DFT results

the gas-phase insertion Nb(CH3)3Cl2 + SiCl2 → Nb(SiCl2CH3)(CH3)2Cl2 was studied in ωB97X-D3(BJ), where its r(Nb–C) of the reacting bond in the first reactant equals 2.13 Å, its Mayer bond order of the first reactant's reacting niobium–carbon bond equals 1.13 and its q_Hirshfeld(Nb) in the first reactant equals 0.79 e.
the reactant complex of the gas-phase protolysis Nb(CH3)3Cl2 + HCOOH → Nb(HCOO)(CH3)2Cl2 + CH4 (singlet) was studied in ωB97X-D3(BJ), where its Nb–C distance (bond broken in the reaction) equals 2.14 Å, its Mayer bond order (MBO) of the Nb–C bond cleaved during the reaction equals 1.13, its H–O distance (bond broken in the reaction) equals 0.99 Å, its Mayer bond order (MBO) of the H–O bond cleaved during the reaction equals 0.89, its r(Nb–O) for the bond made in the reaction equals 2.56 Å and its MBO(Nb–O) for the bond formed during the reaction equals 0.18.